DFT results

According to r2SCAN+rVV10, Ag3VSe4 (space group Pmn2_1, no. 31) has a density of 5.80 g/cm³, an energy above competing phases of 59 meV/atom and a cohesive energy of 3.49 eV/atom. According to r²SCAN, the (211) surface of Heusler Co2NbAl (space group Fm-3m) has a surface energy of 2.95 J/m2. At the r²SCAN level, Ru2Al3 (space group I4/mmm, no. 139) shows a bulk modulus of 195 GPa. At the r²SCAN level, MgAl2SiN4 (space group Pc, no. 7) shows a shear modulus of 121 GPa and a Young's modulus of 301 GPa. At the derived from HSE06, and from the study of self-trapping (r2SCAN, with the carrier's self-interaction removed), with any spin-orbit correction level, KNaLiTlF6 (space group P2_1, no. 4) shows a calculated band gap, with any spin-orbit shift, less the depth of the self-trapped electron's level of 2.36 eV. At the r²SCAN level, the (101) face of ordered GeTe0.2S1.8 (space group P-4, no. 81) (remark: perhaps lowered by a distortion) shows a surface energy of 0.53 J/m2. At the r²SCAN level, SrLa2Al2TiO9 (space group P6_3/mmc, no. 194) shows a net moment of 0.00 μB/atom. According to r2SCAN+rVV10, MoGa31Sn8Sb16Te7I (space group Cm, no. 8) has a volume of 29.2 Å³/atom. At the r²SCAN level, Zn2Au3TaO6 (space group C2/m, no. 12) shows a bulk modulus of 148 GPa. At the an optimally tuned hybrid (PBE-based, with a spin-orbit correction) level, NaAu3Hf2O6 (space group C2/m, no. 12) shows a calculated excess of the least direct gap over the band gap, by the optimally tuned hybrid of 0.10 eV. At the r2SCAN+rVV10 level, the (2-1-13) face of Pd3Pb3Bi4 (space group R-3, no. 148) shows a work function of 4.25 eV. At the HSE06 level, Ba2Ti2Si3O12 (space group P2_13, no. 198) shows a volume of 13.1 Å³/atom. According to r²SCAN, ordered BTe0.5Se0.5 (space group R3m, no. 160) has a volume of 19.4 Å³/atom. At the r²SCAN level, Ta2MnCo3 (space group R-3m, no. 166) shows a root-mean-square Fermi velocity of 1.90 10⁵ m/s, a plasma frequency along a of 2.96 eV, a plasma frequency along b of 2.96 eV and a plasma frequency along c of 2.57 eV. According to r2SCAN+rVV10, GdIn17SiSe8S9 (space group R3m) (remark: the magnetic order is undecided) has a largest atomic moment of 6.97 μB, a magnetisation of 0.07 T and a lead of parallel spins over the best other order of 0.0 meV per magnetic atom. At the r2SCAN+rVV10 level, CsHf12B16Bi7 (space group P3m1) (remark: the magnetic order is undecided) shows a net moment of 0.03 μB/atom. At the r2SCAN+rVV10 level, the (210) face of Ag3InF6 (space group P4_2/mcm, no. 132) (remark: a learned potential puts a cut that couldn't be used 0.10 J/m² lower; the crystal distorts in a learned potential) shows a semilocal electron affinity of 5.63 eV and a semilocal ionisation energy of 6.47 eV. According to r²SCAN, FeNiAl2 (space group Fm-3m, no. 225) has a bulk modulus of 150 GPa. According to r²SCAN, the (3-2-12) face of NaLu6Pt7 (space group R-3, no. 148) has a surface energy of 1.23 J/m2. According to r²SCAN, Rh5IrSe8 (space group P2/m) has a volume of 18.6 Å³/atom. According to r²SCAN, NbSbO5 (space group Cc, no. 9) has an energy of formation of -2.17 eV/atom. At the r²SCAN level, CsLiB2C14 (space group P-6m2, no. 187) shows a net moment of 0.00 μB/atom. According to r2SCAN+rVV10, the (33-1) face of HgCd2Te3 (space group Cc, no. 9) has a surface energy of 0.33 J/m2. According to HSE06, Y2MgGeO6 (space group P21/c) has a calculated band gap of 6.77 eV. According to r2SCAN+rVV10, Zn15SnTe16 (space group I-43m, no. 217) has a volume of 29.1 Å³/atom. At the r2SCAN+rVV10 level, RhGeTe (space group P21/c) shows a volume of 19.9 Å³/atom. At the HSE06 level, Ra2Ba2O(O2)3 (space group Cmmm) shows a calculated band gap of 3.70 eV. At the r²SCAN level, β-HfNBr shows a density of 7.92 g/cm³, an energy above competing phases of -150 meV/atom and a cohesive energy of 6.07 eV/atom. According to r²SCAN, Ta7Nb12N20 (space group R-3m) has an energy of formation of -1.30 eV/atom. According to r²SCAN, Co10AlB3 (space group Fm-3m, no. 225) has a bulk modulus of 223 GPa. According to r²SCAN, the (01-12) face of Mg3Ni3Al2 (space group R-3m, no. 166) (no spin) has a surface energy of 1.47 J/m2. According to r²SCAN, CuAlSi2P4 (space group P-42m, no. 111) has a density of 3.05 g/cm³, an energy above competing phases of 36 meV/atom and a cohesive energy of 4.17 eV/atom.